Calculated properties

Compound & Symmetry & Theory & Result \\
\hline
WTeSe & #12 & r²SCAN+rVV10 & elastic constant (C44) 51.7 GPa; elastic constant (C55) 29.7 GPa; elastic constant (C66) 22.7 GPa; elastic constant (C15) -10.0 GPa; elastic constant (C25) -18.4 GPa; elastic constant (C35) -48.9 GPa \\
Ba$_3$(BO$_3$)Br$_3$ & #2 & r²SCAN+rVV10 & elastic constant (C11) 49.0 GPa; elastic constant (C12) 24.6 GPa; elastic constant (C13) 31.5 GPa; elastic constant (C22) 65.2 GPa; elastic constant (C23) 24.8 GPa; elastic constant (C33) 59.5 GPa \\